With HSE06, we obtain for an In_Si-B_Si pair in diamond cubic silicon (μ_tot(q = 0) = 0 μB, μ_tot(q = -1) = 1 μB) (remark: the spin is unsure; such values missed their lab check) a reorganization energy in charge state 0, from the optimized geometry of charge state -1 of 0.11 eV, a HR factor, q = 0, starting at the q = -1 geometry of 7.3, an effective phonon frequency ħΩ for charge state 0 in the 0/-1 configuration coordinate diagram of 15 meV, a reorganization energy in charge state -1, from the optimized geometry of charge state 0 of 0.17 eV, a HR factor, q = -1, starting at the q = 0 geometry of 8.1 and an effective phonon frequency ħΩ for charge state -1 in the 0/-1 configuration coordinate diagram of 21 meV. Calculations on Se_O in monoclinic hafnium oxide (4-coordinate O site, mean O–Hf bond length 2.20 Å, spin-only moments 0 μB (charge +4) and 1 μB (charge +3), charge +3 in a higher-lying local minimum) with r2SCAN (remark: it has rearranged away from the named sites; one charge is never the lowest (negative U); such values missed their lab check) yield a reorganization energy in charge state +4, from the optimized geometry of charge state +3 of 1.92 eV, a HR factor, q = +4, starting at the q = +3 geometry of 48, an effective phonon frequency ħΩ for charge state +4 in the +4/+3 configuration coordinate diagram of 37 meV, a reorganization energy in charge state +3, from the optimized geometry of charge state +4 of 1.92 eV, a HR factor, q = +3, starting at the q = +4 geometry of 68 and an effective phonon frequency ħΩ for charge state +3 in the +4/+3 configuration coordinate diagram of 25 meV. With HISS, we obtain for Mn_Si in β-silicon nitride (μ_tot(q = -1) = 4 μB, μ_tot(q = -2) = 5 μB) (remark: such values missed their lab check) a reorganization energy in charge state -1, from the optimized geometry of charge state -2 of 0.89 eV, a HR factor, q = -1, starting at the q = -2 geometry of 11, an effective phonon frequency ħΩ for charge state -1 in the -1/-2 configuration coordinate diagram of 75 meV, a reorganization energy in charge state -2, from the optimized geometry of charge state -1 of 0.91 eV, a HR factor, q = -2, starting at the q = -1 geometry of 12 and an effective phonon frequency ħΩ for charge state -2 in the -1/-2 configuration coordinate diagram of 70 meV. With HISS, we obtain for a Hᵢ-N_C pair in 4H-silicon carbide (k configuration on the C sublattice, M(q = +2) = 0 μ_B, M(q = +1) = 1 μ_B) (remark: it has rearranged away from the named sites; one charge is never the lowest (negative U); the pair isn't bound at some charges; such values missed their lab check) a reorganization energy in charge state +2, from the optimized geometry of charge state +1 of 3.05 eV. Calculations on a Hᵢ-V_Zn pair in IGZO (space group #10) (ordered-cation model, N↑ − N↓ equivalent to 1 μB at q = 0 and 0 μB at q = -1) with HSE06 (remark: one charge is never the lowest (negative U); from an extrapolated curve; such values missed their lab check) yield a reorganization energy in charge state 0, from the optimized geometry of charge state -1 of 1.28 eV and a HR factor, q = 0, starting at the q = -1 geometry of 50. Calculations on N_O in alpha-quartz silica (μ_tot(q = 0) = 1 μB, μ_tot(q = -1) = 0 μB) with r2SCAN (remark: such values missed their lab check) yield a reorganization energy in charge state 0, from the optimized geometry of charge state -1 of 1.23 eV, a HR factor, q = 0, starting at the q = -1 geometry of 20, an effective phonon frequency ħΩ for charge state 0 in the 0/-1 configuration coordinate diagram of 50 meV, a reorganization energy in charge state -1, from the optimized geometry of charge state 0 of 1.30 eV, a HR factor, q = -1, starting at the q = 0 geometry of 20 and an effective phonon frequency ħΩ for charge state -1 in the 0/-1 configuration coordinate diagram of 56 meV. Calculations on a V_N-Li_Ga pair in wurtzite gallium nitride (space group #186) (net magnetization 1 μB (q = 0), 0 μB (q = -1), metastable geometry for q = -1) with HSE06 (remark: one charge is never the lowest (negative U); such values missed their lab check) yield a reorganization energy in charge state 0, from the optimized geometry of charge state -1 of 0.89 eV, a HR factor, q = 0, starting at the q = -1 geometry of 37, an effective phonon frequency ħΩ for charge state 0 in the 0/-1 configuration coordinate diagram of 21 meV, a reorganization energy in charge state -1, from the optimized geometry of charge state 0 of 1.02 eV, a HR factor, q = -1, starting at the q = 0 geometry of 37 and an effective phonon frequency ħΩ for charge state -1 in the 0/-1 configuration coordinate diagram of 25 meV. Calculations on P_O in B1 magnesium oxide (μ_tot(q = +4) = 1 μB, μ_tot(q = +3) = 0 μB) with HISS (remark: it has rearranged away from the named sites; one charge is never the lowest (negative U); an unsure charge correction; such values missed their lab check) yield a reorganization energy in charge state +4, from the optimized geometry of charge state +3 of 1.31 eV, a HR factor, q = +4, starting at the q = +3 geometry of 19, an effective phonon frequency ħΩ for charge state +4 in the +4/+3 configuration coordinate diagram of 60 meV, a reorganization energy in charge state +3, from the optimized geometry of charge state +4 of 1.38 eV, a HR factor, q = +3, starting at the q = +4 geometry of 20 and an effective phonon frequency ħΩ for charge state +3 in the +4/+3 configuration coordinate diagram of 61 meV. Calculations on P_O in α-alumina (μ_tot(q = +1) = 0 μB, μ_tot(q = 0) = 1 μB) with DD-r2SCAN (remark: a lower electronic state was found; such values missed their lab check) yield a reorganization energy in charge state +1, from the optimized geometry of charge state 0 of 2.11 eV and a reorganization energy in charge state 0, from the optimized geometry of charge state +1 of 3.43 eV. With HISS, we obtain for a vacancy of O in β-Ga2O3 (space group C2/m) (on the O site with 4 Ga neighbours at a mean 2.01 Å, net spin 0 μB at charge +2 and 1 μB at charge +1, in a metastable form at charge +1) (remark: one charge is never the lowest (negative U); such values missed their lab check) a reorganization energy in charge state +2, from the optimized geometry of charge state +1 of 1.29 eV, a HR factor, q = +2, starting at the q = +1 geometry of 37, an effective phonon frequency ħΩ for charge state +2 in the +2/+1 configuration coordinate diagram of 30 meV and an effective phonon frequency ħΩ for charge state +1 in the +2/+1 configuration coordinate diagram of 26 meV. Calculations on V_O in ordered Hf₀.₅Zr₀.₅O₂ (space group #7) (O position, neighbour shell 2 Hf + 1 Zr averaging 2.11 Å, spin moment 0 μB at q = +2, 1 μB at q = +1) with DD-r2SCAN (remark: such values missed their lab check) yield a reorganization energy in charge state +2, from the optimized geometry of charge state +1 of 1.21 eV, a HR factor, q = +2, starting at the q = +1 geometry of 39, an effective phonon frequency ħΩ for charge state +2 in the +2/+1 configuration coordinate diagram of 26 meV, a reorganization energy in charge state +1, from the optimized geometry of charge state +2 of 1.21 eV, a HR factor, q = +1, starting at the q = +2 geometry of 39 and an effective phonon frequency ħΩ for charge state +1 in the +2/+1 configuration coordinate diagram of 26 meV. Calculations on Ga_P in zinc-blende indium phosphide (μ_tot(q = +2) = 2 μB, μ_tot(q = +1) = 3 μB) with HSE06 (remark: one charge is never the lowest (negative U); the same atoms are lower as another defect; the spin is unsure; from an extrapolated curve; such values missed their lab check) yield a reorganization energy in charge state +2, from the optimized geometry of charge state +1 of 0.29 eV and a HR factor, q = +2, starting at the q = +1 geometry of 31. With HISS, we obtain for Ag_Ti in rutile titanium dioxide (net magnetization 0 μB (q = -1), 1 μB (q = -2), metastable geometry for q = -2) (remark: the spin is unsure; a lower electronic state was found; depends on the cell's size; such values missed their lab check) a reorganization energy in charge state -1, from the optimized geometry of charge state -2 of 1.18 eV, a HR factor, q = -1, starting at the q = -2 geometry of 24, an effective phonon frequency ħΩ for charge state -1 in the -1/-2 configuration coordinate diagram of 43 meV, a reorganization energy in charge state -2, from the optimized geometry of charge state -1 of 1.30 eV, a HR factor, q = -2, starting at the q = -1 geometry of 36 and an effective phonon frequency ħΩ for charge state -2 in the -1/-2 configuration coordinate diagram of 31 meV.